Computed values

At the SCAN+rVV10 level, In2Te in R-3m (at 8 GPa) shows a density of states N(E) averaged over approximately EF ± 0.2 eV of 0.311 states/eV per atom.
According to GGA-PBEsol, PbHg2MgTe4 in I-4 has a heat of formation of -0.27 eV/atom.
According to MACE-MPA-0 (machine-learned potential), orthorhombic Cs3S2Se2Ta in Fmm2 (+2% (001) biaxial strain, out-of-plane dimension fixed) has a strain energy Es of 3.222 meV atom⁻¹ and a mean in-plane stress σ∥ (positive = tensile) of 0.609 GPa.
According to r²SCAN, monoclinic ordered LaTa0.5Nb0.5O4 in Cm has a mean clamped-ion dielectric constant of 4.854 and a static refractive index n(0) averaged over directions of 2.203.
At the MS-B86bl level, hexagonal Ag4AuIn3 in P-6m2 (remark: doubtful) shows a density of states N(E) averaged over approximately EF ± 0.2 eV of 0.349 states/eV per atom.
At the PET-OMat-S (machine-learned potential) level, tetragonal Ag2BInSe4 in I-4 shows a G_Hill of 17.42 GPa, an E_VRH of 47.15 GPa, an elastic modulus C11 of 73.41 GPa, an elastic modulus C12 of 44.34 GPa, an elastic modulus C13 of 45.46 GPa and an elastic modulus C33 of 66.59 GPa.
According to r²SCAN, tetragonal AgAuInPd in I-4m2 (-3.6% isotropic strain within the (100) plane) (remark: without LO-TO splitting) has an ω_max(Γ) of 176 cm⁻¹.
According to r²SCAN, trigonal AgPt2S3 in P-3m1 has a hole eff. mass (directional harmonic avg.) of 0.628 m₀ and a highest phonon frequency at q = 0 for the cell used in the calculation of 357.7 cm⁻¹.
At the r²SCAN level, monoclinic As2BaSb in C2/m shows a calculated minimum direct band gap of 0.921 eV.
According to LDA, monoclinic Cd2MgSSeTe in Cm has a calculated bandgap energy of 1.05 eV.
According to HSEsol, CaBePH in P3m1 has a calculated bandgap energy of 1.66 eV.
At the LDA level, AlB2-type scandium diboride in P6/mmm (ε_[0001] = +3%, uniaxial) shows a lowest optical-branch frequency at the BZ center (negative for an imaginary mode) of 405.8 cm⁻¹.